## β-trisilicon tetranitride, complex formed by a titanium atom occupying a silicon lattice site and the nitrogen vacancy, net charge +1, on the nitrogen lattice site with 3 N–Si bonds of 1.73 Å
DFT-r2SCAN results
remark: the vacancy's electrons may be shared out unevenly
2-atom average of the N net atomic charge (Bader) at 3.1 Å from the defect center: -2.30 e
2-atom average of the Si net atomic charge (Bader) at 3.1 Å from the defect center: 3.09 e
2-atom average of the N net atomic charge (Bader) at 3.4 Å from the defect center: -2.30 e
Bader charge on a single N atom at 3.6 Å from the defect centre: -2.30 e